Computed values

Compound & Symmetry & Method & Result \\
\hline
monoclinic Na2DyIO6 & P2_1/c & r2SCAN & d_NN(I–O) 1.87 Å; d_NN(Dy–O) 2.22 Å; d_NN(Na–O) 2.38 Å \\
AcPO & Cmcm & r2SCAN & shortest P–P bond length 2.29 Å; d_NN(Ac–O) 2.45 Å \\
monoclinic Sr2AcNpN4 (strontium actinium neptunium nitride) & P2/m & r2SCAN & d_NN(Np–N) 2.11 Å; d_NN(Ac–N) 2.60 Å; d_NN(Sr–N) 2.66 Å \\
Sr2LaRh4Sb3 & P-4m2 & r2SCAN & d_NN(Rh–Sb) 2.59 Å; d_NN(La–Rh) 2.78 Å; d_NN(Sr–Rh) 3.41 Å \\